Relaxed structures from a DFT study of N on As's site in InAl3As4 (P-43m)

They can include metastable forms and reference structures, such as a clean host or a free molecule. Learned potentials proposed many of the starting structures, and made any amorphous part.

A periodic cell (Al18As23In6N, charge +2), relaxed in DD-RSH-CAM with forces of up to 0.17 eV/Å left:
48
Lattice="-5.7807 -5.7807 5.7807 -5.7807 5.7807 5.7807 -5.7807 0 -11.5614" pbc="T T T"
As -7.405 1.527 -7.219
Al -8.303 -2.552 -6.208
Al -8.696 2.973 -5.756
In -11.6 -0.031 -5.69
In -5.837 0.116 -5.717
In -11.472 -5.711 -5.461
As -7.283 -1.539 -4.274
As -10.053 1.54 -4.283
As -12.895 -1.71 -4.175
N -10.462 -4.992 -3.501
Al -11.659 2.965 -3.103
Al -11.397 -3.406 -2.861
Al -14.371 -0.088 -2.933
Al -8.734 -0.019 -2.911
Al -2.847 0.045 -2.797
As -10.488 4.947 -2.13
As -10.019 -1.687 -1.631
As -12.944 1.471 -1.598
As -7.292 1.516 -1.572
As -7.257 -4.229 -1.542
As -4.283 -1.484 -1.527
As -15.829 -1.353 -1.384
In -11.473 -0.123 -0.13
Al -8.625 -2.876 0.002
In -5.763 0.018 0.019
Al -8.314 2.588 0.336
As -1.677 -1.477 1.424
As -10.017 -4.243 1.54
As -7.237 -1.527 1.517
As -13.069 -1.403 1.475
As -10.07 1.412 1.483
As -4.299 1.577 1.528
As -7.231 4.349 1.568
Al -14.417 0.28 2.68
Al -5.752 -2.975 2.877
Al -11.547 -2.809 2.878
Al -8.617 -0.036 2.915
Al -2.957 0.04 2.893
Al -11.507 2.885 2.871
Al -5.735 2.963 3
As -10.006 -1.527 4.291
As -4.352 -1.48 4.252
As -7.248 1.49 4.289
As -7.174 -4.286 4.408
In -11.538 -0.012 5.718
Al -8.726 2.848 5.711
Al -8.615 -2.875 5.824
As -10.016 1.437 7.266
